Calculated properties

compound, space group, system, theory, workfunction [eV]
trigonal ZrTe2, "P-3m1, no. 164", "ultrathin sheet, 3 layers thick", LDA, 5.1